crystal	space group	case	theory	remark	result
bismuth (Bi)	R-3	-	r2SCAN+rVV10	-	formation energy from the elements 0.1 eV/atom
Cs3ReF8	I4/mmm	-	r²SCAN	-	density 4.98 g/cm³; energy relative to competing phases 94 meV atom⁻¹; energy of cohesion 4.09 eV/atom
Mo2O2BrCl5	P2_1	-	r2SCAN+U+rVV10	-	calculated band gap Eg 1.5 eV
Lu2RuO6	P321	-	r²SCAN	-	atomic volume 13 Å³ per atom
Cr4VWS12	Amm2	-	r²SCAN	-	maximum local moment m_max 1.99 μB; μ0M 0.03 T; absolute spin polarisation at the Fermi level 56 %; energetic preference for ferromagnetism over the lowest-lying alternative ordering -163 meV per magnetic atom
Cu2NiIn	P3m1	-	r²SCAN	-	atomic volume 14 Å³ per atom
In2VTe4	P-3m1	-	r2SCAN+rVV10	the magnetic order is undecided	net spin moment 0.0 μB/atom
CeReCl7	P42/mmc	-	HSE	-	density 2.99 g/cm³; energy relative to competing phases 191 meV atom⁻¹
Y2CoSe4	Fd-3m	-	r2SCAN+rVV10	-	maximum local moment m_max 2.45 μB; μ0M 0.00 T; energetic preference for ferromagnetism over the lowest-lying alternative ordering -16.3 meV per magnetic atom
Ta2Ni3CuGa2	Pn-3m	-	r²SCAN	-	incompressibility 206 GPa
FeCoGe2	R3m	-	r²SCAN	-	formation energy from the elements 0.0 eV/atom
YMn3O5	R3m	-	HSE	-	calculated band gap Eg 1.8 eV
RbSr2AsI2	P3	-	r²SCAN	-	density 3.86 g/cm³; energy relative to competing phases 29 meV atom⁻¹; energy of cohesion 3.30 eV/atom
Ti6CrFe5N2	R-3m	double counting: fixed, bands: pbesol, kelvin: 600	PBEsol+DMFT at 600 K with a fixed double counting, paramagnetic	-	gap in the paramagnetic DMFT spectral function 0.0 eV; DMFT mass enhancement 1/Z 1.70; Sommerfeld constant per formula unit calculated within DMFT 101.6 mJ/(mol K²); largest persistent on-site moment along one axis in the paramagnetic DMFT solution 0.90 μB; highest DMFT-calculated instantaneous local moment along the quantization axis 2.16 μB
Ta2WC2	I4/mmm	-	GGA-PBEsol	-	atomic volume 12 Å³ per atom
Li4Ni3Pd3Nb2O16	C2/m	-	r2SCAN+U	-	net spin moment 0.0 μB/atom
Ti5VNi4	P4/m	(120) surface plane	r²SCAN	-	surface energy γ 2.2 J/m2
BaFe2S4	Cccm	-	r²SCAN	-	net spin moment 0.0 μB/atom
strontium carbide (SrC2)	Cmcm	-	r²SCAN	-	calculated band gap Eg 0.0 eV
CaHfO	Pmmn	no spin	r²SCAN	-	density 7.60 g/cm³; energy of cohesion 5.84 eV/atom; electronic DOS g(EF) 0.362 per eV per atom
Al2MoBO6	Pnma	-	r2SCAN+U	-	incompressibility 217 GPa
GeWTe3	C2/m	-	r2SCAN+rVV10	-	maximum local moment m_max 1.00 μB; μ0M 0.00 T; energetic preference for ferromagnetism over the lowest-lying alternative ordering -42 meV per magnetic atom
Na3Li2Fe3Zr2Ti2O15	P321	-	r²SCAN	-	stabilization energy of the most stable spin configuration found, collinear or not, relative to the trial's own configuration 15.9 meV per magnetic atom; noncollinear stabilization energy with the crystal structure held fixed 25.6 meV per magnetic atom; ∠(Si, Sj) for the closest spins that are neither parallel nor antiparallel 120 deg; noncollinear (NCL) energy gain ΔE vs. the lowest collinear (CL) state 15.7 meV per magnetic atom; noncoplanar stabilization energy relative to the most stable coplanar or collinear spin configuration 0.0 meV per magnetic atom; energy gain of the most stable spin configuration, collinear or otherwise, over ferromagnetic alignment 363 meV per magnetic atom
GaV2O4	I-4m2	-	HSE	-	net spin moment 0.0 μB/atom